{"formula": "α-aluminum oxide", "sg": "R-3c", "case": "Y_{Al}–Zr_{Al}, charge 0, spin 1/2, about C3 symmetry, nucleus: Zr with 6 O at 2.05 to 2.16 Å, part of the defect and with the most spin", "xc": "DD-PBE0 on HSE06 geometries", "remark": "hardly checked against measurements for such a metal; much of the isotropic part may be the PAW potential's error; the isotropic part is numerically unsure by about 3 MHz; the orbital term is left out, and may be large; the isotropic part lacks core polarization", "isotropic ⁹¹Zr hyperfine coupling a [MHz]": 87.9}
{"formula": "m-zirconium dioxide", "case": "Mg_{Zr}–Ti_{Zr}, charge -1, spin 1/2, about C1 symmetry, nucleus: Zr with 7 O at 2.03 to 2.26 Å, 2.21 Å from the atom with the most spin", "xc": "PBEsol on HSE06 geometries", "remark": "this charge is never the stable one; the isotropic part is numerically unsure by about 3 MHz; the isotropic part lacks core polarization", "isotropic ⁹¹Zr hyperfine coupling a [MHz]": 8.34}
{"formula": "HfZrO4", "sg": "Pc", "case": "Si on Hf's site next to Ta on Hf's site, polar orthorhombic phase, Hf and Zr in alternate (001) planes, charge 0, spin 1/2, about C1 symmetry, nucleus: Zr with 7 O at 2.06 to 2.26 Å, 3.35 Å from the atom with the most spin", "xc": "r2SCAN on HSE06 geometries", "remark": "hardly checked against measurements for such a metal; this charge is never the stable one; the isotropic part is numerically unsure by about 3 MHz; the isotropic part lacks core polarization; in a test radical the isotropic part was over 25% off the all-electron value", "isotropic ⁹¹Zr hyperfine coupling a [MHz]": -4.45}